Simulation summary

| formula | symmetry | functional | result |
|---|---|---|---|
| MgTi$_5$O$_{10}$ | P2$_1$ | PBEsol+DMFT at 600 K, paramagnetic | highest DMFT-calculated instantaneous local moment along the quantization axis 1.39 Bohr magnetons; maximum persistent local magnetic moment along one axis in the paramagnetic state (DMFT) 0.95 Bohr magnetons; DMFT band gap in the paramagnetic phase 1.0 eV |
| NiAl$_3$O$_4$(OH)$_4$ | P-1 | PBEsol+DMFT at 600 K, paramagnetic | highest DMFT-calculated instantaneous local moment along the quantization axis 1.33 Bohr magnetons; maximum persistent local magnetic moment along one axis in the paramagnetic state (DMFT) 1.00 Bohr magnetons; DMFT band gap in the paramagnetic phase 0.3 eV |
| CrTiMoO$_6$ | P2$_1$/c | PBEsol+DMFT at 600 K, paramagnetic | highest DMFT-calculated instantaneous local moment along the quantization axis 3.07 Bohr magnetons; maximum persistent local magnetic moment along one axis in the paramagnetic state (DMFT) 2.90 Bohr magnetons; DMFT band gap in the paramagnetic phase 0.4 eV |
| CoB$_2$O$_4$ | Cc | PBEsol+DMFT at 600 K, paramagnetic | highest DMFT-calculated instantaneous local moment along the quantization axis 2.90 Bohr magnetons; maximum persistent local magnetic moment along one axis in the paramagnetic state (DMFT) 2.88 Bohr magnetons; DMFT band gap in the paramagnetic phase 4.7 eV |
| MgV$_4$O$_{10}$ | P-1 | r2SCAN+DMFT at 600 K, paramagnetic | highest DMFT-calculated instantaneous local moment along the quantization axis 1.54 Bohr magnetons; maximum persistent local magnetic moment along one axis in the paramagnetic state (DMFT) 0.96 Bohr magnetons |
| MgAl4V3O4(BO3)4 | Pm | r2SCAN+DMFT at 600 K, paramagnetic | highest DMFT-calculated instantaneous local moment along the quantization axis 3.01 Bohr magnetons; maximum persistent local magnetic moment along one axis in the paramagnetic state (DMFT) 2.94 Bohr magnetons; DMFT band gap in the paramagnetic phase 3.6 eV |
| YNiO3 | Pnma | r2SCAN+DMFT at 600 K, paramagnetic | highest DMFT-calculated instantaneous local moment along the quantization axis 1.36 Bohr magnetons; maximum persistent local magnetic moment along one axis in the paramagnetic state (DMFT) 0.61 Bohr magnetons; DMFT-calculated electronic gap of the paramagnet 0.0 eV |
| BiV$_2$O$_6$ | P-1 | r2SCAN+DMFT at 600 K, paramagnetic | highest DMFT-calculated instantaneous local moment along the quantization axis 1.57 Bohr magnetons; maximum persistent local magnetic moment along one axis in the paramagnetic state (DMFT) 0.92 Bohr magnetons |
| MgNiO(BO$_3$) | P2$_1$/c | PBEsol+DMFT at 600 K, paramagnetic | highest DMFT-calculated instantaneous local moment along the quantization axis 1.36 Bohr magnetons; maximum persistent local magnetic moment along one axis in the paramagnetic state (DMFT) 1.01 Bohr magnetons; DMFT band gap in the paramagnetic phase 0.4 eV |
| Ni2SiO4 | Pnma | PBEsol+DMFT at 600 K, paramagnetic | highest DMFT-calculated instantaneous local moment along the quantization axis 1.92 Bohr magnetons; maximum persistent local magnetic moment along one axis in the paramagnetic state (DMFT) 1.90 Bohr magnetons; DMFT band gap in the paramagnetic phase 5.2 eV |
| MgV$_2$Se$_3$ | P-6m2 | r2SCAN+DMFT at 600 K, paramagnetic | highest DMFT-calculated instantaneous local moment along the quantization axis 3.04 Bohr magnetons; maximum persistent local magnetic moment along one axis in the paramagnetic state (DMFT) 2.92 Bohr magnetons; DMFT band gap in the paramagnetic phase 1.5 eV |
| Fe$_2$SiO$_4$ | I-42d | PBEsol+DMFT at 600 K, paramagnetic | highest DMFT-calculated instantaneous local moment along the quantization axis 3.89 Bohr magnetons; maximum persistent local magnetic moment along one axis in the paramagnetic state (DMFT) 3.87 Bohr magnetons; DMFT band gap in the paramagnetic phase 3.2 eV |